| Formula | System | Functional | Remark | Result |
|---|---|---|---|---|
| gas-phase reaction Si(CH3)3(N(C(CH3)(NCH3))(CH3)) → Si(CH2)(CH3)(N(C(CH3)(NCH3))(CH3)) + CH4 | - | r²SCAN-D4//PBE0-D3(BJ) | the same calculation in ωB97M-V missed its lab check on main-group barriers | activation enthalpy of an individual reaction step at 298 K 304.6 kJ mol⁻¹ |
| gas-phase reaction Si(NHiPr)(NMe2)3 → SiH(NMe2)3 + HN=CMe2 | - | r²SCAN-D4//PBE0-D3(BJ) | not checked against measurements | single-step barrier height in enthalpy at 298 K 283.5 kJ mol⁻¹ |
| gas-phase reaction Hf(NMe2)3(OiPr) → Hf(NMe2)3(OH) + propene | - | ωB97M(2)//PBE0-D3(BJ) | not checked against measurements | single-step barrier height in enthalpy at 298 K 269.6 kJ mol⁻¹ |
| gas-phase reaction SiH2I2 + HI → SiHI3 + H2 | - | ωB97M-V//ωB97X-D3(BJ) | this method missed its lab check on activation energies | Δ‡H at 298 K (singlet PES, referenced to separated reactants) 163.0 kJ mol⁻¹ |
| gas-phase reaction Ge(acac)2 + H2O → Ge(OH)(acac) + Hacac | acac: acetylacetonato | PBE0-D3(BJ)//ωB97M-V | not checked against measurements; the barrier from the reactants' complex may be much higher | enthalpy of activation, ΔH‡, at T = 298 K for a single step, with separated reactants as the zero of enthalpy 23.0 kJ mol⁻¹ |
| gas-phase reaction GeH3(hmds) → GeH2 + SiMe3(NHSiMe3) | hmds: bis(trimethylsilyl)amido | ωB97M(2)//PBE0-D3(BJ) | not checked against measurements | single-step barrier height in enthalpy at 298 K 229.8 kJ mol⁻¹ |
| gas-phase abstraction reaction of TaCl5 with CH3 to give TaCl4 and CH3Cl | - | ωB97M-V//ωB97X-D3(BJ) | this method missed its lab check on activation energies; strong spin-orbit coupling is left out | enthalpy of the doublet transition state relative to the separated reactants at 298 K 42.9 kJ mol⁻¹ |
| the gas-phase ligand exchange WF6 + SiH2Cl2 → WHF5 + SiHCl2F | - | PBE0-D3(BJ)//ωB97X-D3(BJ) | not checked against measurements | Δ‡H at 298 K (singlet PES, referenced to separated reactants) 98.9 kJ mol⁻¹ |
| gas-phase addition of SiH2Cl2 to WO2Cl2 to form WO(SiH2ClO)Cl3 | - | ωB97M-V//ωB97X-D3(BJ) | not checked against measurements | Δ‡H at 298 K (singlet PES, referenced to separated reactants) 44.4 kJ mol⁻¹ |
| the gas-phase reaction HfI4 + cyclo[OSiH2OSiH2] → Hf(OSiH2OSiH2I)I3 | second reactant: a molecular model of a siloxane ring of two Si; surface modeled: silica | PBE0-D3(BJ)//ωB97X-D3(BJ) | not checked against measurements | Δ‡H at 298 K (singlet PES, referenced to separated reactants) -47.5 kJ mol⁻¹ |
| gas-phase reaction WCl5 + H2O → WCl4(OH) + HCl | - | r²SCAN-D4//PBE0-D3(BJ) | not checked against measurements; spin-orbit coupling is treated only roughly; the barrier from the reactants' complex may be much higher | enthalpy of activation, ΔH‡, at T = 298 K for a single step, with separated reactants as the zero of enthalpy 0.2 kJ mol⁻¹ |
| the gas-phase protolysis AlF3 + HI → AlF2I + HF | - | PW6B95-D3(BJ)//ωB97X-D3(BJ) | the same calculation in ωB97M-V missed its lab check on activation energies; the saddle lies below the separated products | Δ‡H at 298 K (singlet PES, referenced to separated reactants) -9.5 kJ mol⁻¹ |
| gas-phase reaction SiH2(NHtBu)2 + HF → SiH2F(NHtBu) + tBuNH2 | - | ωB97M-V//PBE0-D3(BJ) | not checked against measurements; the barrier from the reactants' complex may be much higher | enthalpy of activation, ΔH‡, at T = 298 K for a single step, with separated reactants as the zero of enthalpy 2.9 kJ mol⁻¹; one-step Gibbs free energy barrier at 298 K and 1 bar relative to the separated reactants 47 kJ mol⁻¹; one-step Gibbs free energy barrier at 500 K and 1 bar relative to the separated reactants 79 kJ mol⁻¹; one-step Gibbs free energy barrier at 700 K and 1 bar relative to the separated reactants 111 kJ mol⁻¹ |
| gas-phase reaction Fe(hfac)3 + H2O → Fe(OH)(hfac)2 + Hhfac | hfac: hexafluoroacetylacetonato | PBE0-D3(BJ) | not checked against measurements; the saddle lies below the separated products; a ground state's spin is unsure; the barrier from the reactants' complex may be much higher | enthalpy of activation, ΔH‡, at T = 298 K for a single step, with separated reactants as the zero of enthalpy 67.5 kJ mol⁻¹; activation entropy ΔS‡ at 298 K and 1 bar, elementary step, referenced to the isolated reactants -145 J/(mol K) |
| the gas-phase abstraction HfCl4 + CH3 → HfCl3 + CH3Cl | - | ωB97M-V//ωB97X-D3(BJ) | this method missed its lab check on activation energies; the saddle lies below the separated products; strong spin-orbit coupling is left out | enthalpy of the doublet transition state relative to the separated reactants at 298 K 121.5 kJ mol⁻¹ |
| gas-phase reaction W((CH3)3CN)2(N(CH3)2)2 → W((CH3)3CN)2(CH3NCH2) + HN(CH3)2 | - | ωB97M(2)//PBE0-D3(BJ) | the same calculation in ωB97M-V missed its lab check on main-group barriers; the saddle lies below the separated products | activation enthalpy of an individual reaction step at 298 K 184.5 kJ mol⁻¹ |
| gas-phase reaction GeH3(OMe) → GeH2 + MeOH | - | ωB97M-V//PBE0-D3(BJ) | not checked against measurements | single-step barrier height in enthalpy at 298 K 233.5 kJ mol⁻¹; Gibbs free energy of activation at 298 K and 1 bar (one step) 232 kJ mol⁻¹; Gibbs free energy of activation at 500 K and 1 bar (one step) 232 kJ mol⁻¹; Gibbs free energy of activation at 700 K and 1 bar (one step) 231 kJ mol⁻¹ |
| gas-phase reaction Al(N(CH3)2)2(MeCp) → Al(cyclo[C(CH2)CHCHCHCH])(N(CH3)2) + HN(CH3)2 | - | r²SCAN-D4//PBE0-D3(BJ) | the same calculation in ωB97M-V missed its lab check on main-group barriers; the saddle lies below the separated products | activation enthalpy of an individual reaction step at 298 K 126.4 kJ mol⁻¹ |
| the gas-phase reaction AlHMe2 → AlMe + CH4 | - | r²SCAN-D4//PBE0-D3(BJ) | not checked against measurements | single-step barrier height in enthalpy at 298 K 287.7 kJ mol⁻¹ |
| gas-phase reaction Sn(tBu)(NMe2)3 + NH3 → Sn(tBu)(NH2)(NMe2)2 + HNMe2 | - | ωB97M(2)//PBE0-D3(BJ) | not checked against measurements; the barrier from the reactants' complex may be much higher | enthalpy of activation, ΔH‡, at T = 298 K for a single step, with separated reactants as the zero of enthalpy 45.0 kJ mol⁻¹ |
| gas-phase reaction HfCl4 + cyclo[NHSiH2NHSiH2] → Hf(cyclo[NSiH2NHSiH2])Cl3 + HCl | second reactant: a molecular model of a silazane ring of two Si; surface modeled: silicon nitride | r²SCAN-D4//ωB97X-D3(BJ) | not checked against measurements; the saddle lies below the separated products; a structure keeps a stray imaginary mode | Δ‡H at 298 K (singlet PES, referenced to separated reactants) 40.0 kJ mol⁻¹ |
| gas-phase reaction GeEt4 + H2S → GeEt3(SH) + C2H6 | - | r²SCAN-D4//PBE0-D3(BJ) | not checked against measurements; the barrier from the reactants' complex may be much higher | enthalpy of activation, ΔH‡, at T = 298 K for a single step, with separated reactants as the zero of enthalpy 174.2 kJ mol⁻¹ |
| gas-phase abstraction Ru(EtCp)2 + OH → Ru(cyclo[C(CHCH3)CHCHCHCH])(EtCp) + H2O | - | ωB97M-V//ωB97X-D3(BJ) | this method missed its lab check on activation energies | enthalpy of the doublet transition state relative to the separated reactants at 298 K -17.3 kJ mol⁻¹ |
| gas-phase reaction InMe2(OiPr) + NH3 → InMe2(NH2) + iPrOH | - | ωB97M(2)//PBE0-D3(BJ) | not checked against measurements; the saddle lies below the separated products; the reactants first form a complex; the barrier from the reactants' complex may be much higher | enthalpy of activation, ΔH‡, at T = 298 K for a single step, with separated reactants as the zero of enthalpy -30.7 kJ mol⁻¹ |
| gas-phase reaction Si(CH3)3(OCH3) + Si(NH2)(OSiH3)3 → Si(CH3)3(NHSi(OSiH3)3) + CH3OH | second reactant: a molecular model of an amino group on oxide; surface modeled: silicon oxynitride | ωB97M-V//ωB97X-D3(BJ) | not checked against measurements | Δ‡H at 298 K (singlet PES, referenced to separated reactants) 130.6 kJ mol⁻¹ |
| gas-phase reaction Al(CH3CH(CH2)CH3)3 → Al(CH3CH(CH2)CH3)2(CH3) + CH3CHCH2 | - | ωB97M-V//PBE0-D3(BJ) | this method missed its lab check on main-group barriers | activation enthalpy of an individual reaction step at 298 K 152.0 kJ mol⁻¹ |
| gas-phase reaction SiCl3(CH2CH2CH3) + HOSiH2OSiH2OH → SiCl2(CH2CH2CH3)(OSiH2OSiH2OH) + HCl | second reactant: a molecular model of a pair of neighbouring silanols; surface modeled: silica | PW6B95-D3(BJ)//ωB97X-D3(BJ) | not checked against measurements; a proton relay through the neighboring OH wasn't searched, and can be far lower; part of the path wasn't followed, so the barrier may be higher | Δ‡H at 298 K (singlet PES, referenced to separated reactants) 49.4 kJ mol⁻¹ |
| the gas-phase ligand exchange CrO2Cl2 + Zn(C2H5)2 → CrO2(C2H5)Cl + Zn(C2H5)Cl | - | ωB97M-V//ωB97X-D3(BJ) | not checked against measurements | Δ‡H at 298 K (singlet PES, referenced to separated reactants) 27.5 kJ mol⁻¹ |
| gas-phase reaction Zr(MeCp)Et3 → Zr(MeCp)HEt2 + C2H4 | - | CCSD(T)//ωB97M-V | not checked against measurements; the saddle lies below the separated products | single-step barrier height in enthalpy at 298 K 94.6 kJ mol⁻¹ |
| gas-phase reaction Al(CH3)2Cl + CH3OH → Al(CH3O)(CH3)Cl + CH4 | - | ωB97M-V//ωB97X-D3(BJ) | this method missed its lab check on activation energies | Δ‡H at 298 K (singlet PES, referenced to separated reactants) -22.5 kJ mol⁻¹ |
| the gas-phase reaction Hf(CH3O)(MeCp)2(CH3) + Si(OH)(NH2)3 → Hf(OSi(NH2)3)(MeCp)2(CH3) + CH3OH | second reactant: a molecular model of a silanol on nitride; surface modeled: silicon nitride | PW6B95-D3(BJ)//ωB97X-D3(BJ) | not checked against measurements | Δ‡H at 298 K (singlet PES, referenced to separated reactants) -10.5 kJ mol⁻¹ |
| gas-phase reaction SiH3(GeH3) → SiH2 + GeH4 | - | r²SCAN-D4//ωB97M-V | the same calculation in ωB97M-V missed its lab check; the saddle lies below the separated products | single-step barrier height in enthalpy at 298 K 193.1 kJ mol⁻¹ |